Simulation summary

| compound | space group | method | remark | E<sub>rel</sub> (reference: C2/m ordering, 42% unlike pairs) [meV atom⁻¹] |
|---|---|---|---|---|
| ordered Mg<sub>0.75</sub>Zn<sub>0.25</sub>O | C2/c, No. 15 | TPSS | doubtful: it includes the strain energy of another functional's geometry | 0.016 |
| Y<sub>3</sub>InN<sub>4</sub> (yttrium indium nitride) | Cmmm, No. 65 | MACE-MPA-0+D3(BJ) (machine-learned potential) | - | 0.619 |